Computed values

We ran DFT-r2SCAN on t-Hf0.5Zr0.5O2 (space group P42/nmc) co-doped with 3.12% La and 3.12% Sc on cation sites plus 1.56% compensating V_O per O site (no applied stress, one SQS realization with cell contents Hf15Zr15LaScO63) (remark: not checked against measurements; the tetragonal cell is distorted, and is tetragonal only on average) and found that its calculated band gap (counting any defect levels) is 4.58 eV.

We ran r2SCAN+rVV10 on polar orthorhombic (Pca21) Hf0.5Zr0.5O2 with Y on 6.25% of the cation sites and Ta on 6.25% of the cation sites (stress-free, one quasi-random Hf14Zr14Y2Ta2O64 cell) (remark: not checked against measurements) and found that its calculated band gap (counting any defect levels) is 4.19 eV.

We ran HSE06 on r2SCAN+rVV10 geometries on monoclinic (P21/c) Hf0.5Zr0.5O2 with La on 3.12% and Y on 3.12% of cation sites and compensating vacancies on 1.56% of O sites (no applied stress, one SQS realization with cell contents Hf15Zr15LaYO63) (remark: not checked against measurements) and found that its calculated band gap (counting any defect levels) is 5.05 eV.

When wurtzite Zn0.67Mg0.33O with Y on 4.17% of the cation sites and compensating vacancies on 2.08% of the cation sites (stress-free, one quasi-random Zn29Mg16Y2O48 cell) is calculated with DFT (LDA) (remark: the same calculation in HSE06 missed its lab check), the calculated band gap (counting any defect levels) is 1.52 eV.

We ran DFT-PBEsol on a rock-salt MgO supercell with 4 of its 16 Mg atoms replaced by Be (one quasirandom P1 structure, (001) film strained to match the NbN lattice in plane) (remark: not checked against measurements; the rock-salt cell is far from its ideal form) and found that its calculated band gap is 4.20 eV.

We ran HSE06 on r2SCAN+rVV10 geometries on Ga-doped rocksalt Al0.67Sc0.33N with 50% of the cation sites substituted (no applied stress, one SQS realization with cell contents Ga24Sc16Al8N48) (remark: this method missed its lab check) and found that its calculated band gap (counting any defect levels) is 3.00 eV.

We ran HSE06 on r2SCAN+rVV10 geometries on layered hexagonal (held flat) GaN with Lu on 41.7% of the cation sites (stress-free, one quasi-random Ga28Lu20N48 cell) (remark: this method missed its lab check) and found that its calculated band gap (counting any defect levels) is 2.27 eV.

When polar orthorhombic (Pca21) HfO2 with Y on 6.25% of the cation sites and Ta on 6.25% of the cation sites (stress-free, one quasi-random Hf28Y2Ta2O64 cell, uniform polarization reversal with oxygen crossing the cation planes, through Pbcm) is calculated with HSE06 on r2SCAN+rVV10 geometries, the calculated band gap (at the transition state) is 5.29 eV.

When polar Pca2₁ HfO2 containing Nd on 6.25% of cation sites together with compensating O-site vacancies on 1.56% of O sites ((111) thin film under -2% biaxial strain, one quasirandom Hf30Nd2O63 supercell) is calculated with HSE06 on r2SCAN+rVV10 geometries (remark: not checked against measurements; 4f levels left out), the calculated band gap (counting any defect levels) is 5.27 eV.

We ran HSE06 on r2SCAN+rVV10 geometries on P42/nmc-phase HfO2 whose cation sites are 18.8% Sm and whose O sites are 4.69% vacant, the vacancies compensating the dopant (no applied stress, one SQS realization with cell contents Hf26Sm6O61) (remark: not checked against measurements; the tetragonal cell is distorted, and is tetragonal only on average; nearer to cubic than to tetragonal; 4f levels left out) and found that its calculated band gap (counting any defect levels) is 5.65 eV.

In experiments on NaTaO3 (Pnma), the band gap is 4.0 eV (orthorhombic perovskite). When orthorhombic NaTaO3 [Pnma] is calculated with DD-PBE0 on r2SCAN+rVV10 geometries, the calculated band gap is 4.50 eV.

We ran DFT-HSE06 on polar Pca2₁ HfO2 containing In on 12.5% of cation sites together with compensating O-site vacancies on 3.12% of O sites (no applied stress, one SQS realization with cell contents Hf28In4O62) (remark: not checked against measurements) and found that its calculated band gap (counting any defect levels) is 5.00 eV.

When boron-doped wurtzite Al0.67Sc0.33N (16.7% of cation sites) (biaxially strained (-1%) (0001) film, single Al24Sc16B8N48 SQS, coherent polarization reversal through the layered hexagonal phase) is calculated with HSE06 on r2SCAN+rVV10 geometries, the calculated band gap (at the transition state) is 2.33 eV.

We ran DFT-r2SCAN on P42/nmc-phase ZrO2 whose cation sites are 6.25% Gd and whose O sites are 1.56% vacant, the vacancies compensating the dopant (no applied stress, one SQS realization with cell contents Zr30Gd2O63) (remark: not checked against measurements; 4f levels left out) and found that its calculated band gap (counting any defect levels) is 4.54 eV.

We ran HSE06 on r2SCAN+rVV10 geometries on polar orthorhombic HfO2 (space group Pca2_1) with 12.5% of the cations replaced by Gd and 12.5% by Nb (0 GPa, one Hf24Gd4Nb4O64 quasirandom supercell, spatially uniform +P to −P switching, cross-plane oxygen motion through Pbcm) (remark: 4f levels left out) and found that its calculated band gap (at the transition state) is 4.52 eV.

We ran HSE06 on r2SCAN+rVV10 geometries on B1-phase ZnO with Li occupying 25% and Sc occupying 25% of cation sites (no applied stress, one SQS realization with cell contents Zn24Li12Sc12O48) (remark: this method missed its lab check) and found that its calculated band gap (counting any defect levels) is 4.40 eV.